Calculated properties

Within LC-ωPBE-D3(BJ)/SMD//B3LYP-D4 with no outer waters and a literature proton hydration energy, the aqueous equilibrium [FeCl3(H2O)3] ⇌ [FeCl3(OH)]⁻ + 2 H2O + H⁺ (remark: the same calculation in ωB97M-V/SMD missed its lab check; the method's mean absolute error on like measurements is 4.1 log units) is found to have an ionisation constant pKa at 25 °C of -2.4.
the dissociation of aqueous [Pd(NH3)2(H2O)2]²⁺ into [Pd(NH3)2(OH)(H2O)]⁺ and H⁺ was studied in r2SCAN-D4/SMD//B3LYP-D4 with no outer waters and a literature proton hydration energy (remark: the same calculation in ωB97M-V/SMD missed its lab check; the method's mean absolute error on like measurements is 4.0 log units), where its ionisation constant pKa at 25 °C equals 3.0.
the aqueous equilibrium [Cd(OH)3(H2O)]⁻ ⇌ [Cd(OH)4]²⁻ + H⁺ was studied in LC-ωPBE-D3(BJ)/SMD//B3LYP-D4 with no outer waters and a literature proton hydration energy (remark: the same calculation in ωB97M-V/SMD missed its lab check; the method's mean absolute error on like measurements is 4.1 log units; a structure keeps a stray imaginary mode), where its ionisation constant pKa at 25 °C equals 19.1.
Within PBE0-D3(BJ)/SMD//B3LYP-D4 with 12 explicit outer waters, [Si(H3SiO4)2(OH)2] = [Si(H2SiO4)(H3SiO4)(OH)2]⁻ + H⁺ in aqueous solution (ligand, in any protonation state: silicate) (remark: the same calculation in ωB97M-V/SMD missed its lab check; the method's mean absolute error on like measurements is 2.2 log units) is found to have an ionisation constant pKa at 25 °C of 3.0.
Within ωB97M-V/C-PCM//B3LYP-D4 with no outer waters and a literature proton hydration energy, the aqueous equilibrium [TaF2(OH)4]⁻ ⇌ [TaOF2(OH)3]²⁻ + H⁺ (remark: the same calculation in ωB97M-V/SMD missed its lab check) is found to have an ionisation constant pKa at 25 °C of 12.9.
the aqueous equilibrium [Co(OH)3(H2O)3] ⇌ [Co(OH)4(H2O)2]⁻ + H⁺ was studied in ωB97M-V/SMD//B3LYP-D4 with no outer waters and a literature proton hydration energy (remark: this method missed its lab check; the method's mean absolute error on like measurements is 4.1 log units), where its ionisation constant pKa at 25 °C equals 10.7 and its standard Gibbs energy of reaction (Δ_rG°) at 25 °C equals 61.1 kJ/mol.
Within r2SCAN-D4/SMD//B3LYP-D4 with 12 explicit outer waters, the loss of H⁺ and H2O from the neutral complex [LaF3(H2O)5] to form [LaF3(OH)(H2O)3]⁻ in water (remark: the same calculation in ωB97M-V/SMD missed its lab check; the method's mean absolute error on like measurements is 2.6 log units) is found to have an ionisation constant pKa at 25 °C of 11.5.
H⁺ release from aqueous [MgF(H2O)5]⁺ to form dissolved [MgF(OH)(H2O)4] was studied in PBE0-D3(BJ)/SMD//B3LYP-D4 with 12 explicit outer waters (remark: the same calculation in ωB97M-V/SMD missed its lab check; the method's mean absolute error on like measurements is 2.2 log units), where its ionisation constant pKa at 25 °C equals 7.8.
Within PBE0-D3(BJ)/SMD//B3LYP-D4 with no outer waters and a literature proton hydration energy, H⁺ release from aqueous [Zn(C2H4NO2)(H2O)4]⁺ to form dissolved [Zn(C2H4NO2)(OH)(H2O)3] (ligand, in any protonation state: glycinate) (remark: the same calculation in ωB97M-V/SMD missed its lab check; the method's mean absolute error on like measurements is 4.1 log units) is found to have an ionisation constant pKa at 25 °C of 12.0.
the conversion of aqueous [Fe(C2HO4)(H2O)5]²⁺ to [Fe(C2O4)(H2O)4]⁺ and H⁺ accompanied by loss of one H2O (ligand, in any protonation state: oxalate) was studied in LC-ωPBE-D3(BJ)/SMD//B3LYP-D4 with no outer waters and a literature proton hydration energy (remark: the same calculation in ωB97M-V/SMD missed its lab check; the method's mean absolute error on like measurements is 4.1 log units), where its ionisation constant pKa at 25 °C equals -9.9.
Within ωB97M-V/SMD//B3LYP-D4 with 12 explicit outer waters, H⁺ release from aqueous [La(OH)2(H2O)6]⁺ to form dissolved [La(OH)3(H2O)5] (remark: this method missed its lab check; the method's mean absolute error on like measurements is 1.6 log units) is found to have an ionisation constant pKa at 25 °C of 12.4 and a standard Gibbs energy of reaction (Δ_rG°) at 25 °C of 70.6 kJ/mol.
Within PBE0-D3(BJ)/SMD//B3LYP-D4 with 12 explicit outer waters, the acid dissociation CH3N4⁺ ⇌ CH2N4 + H⁺ in water (ligand, in any protonation state: tetrazolate) (remark: the method's mean absolute error on like measurements is 1.6 log units) is found to have an ionisation constant pKa at 25 °C of -3.0.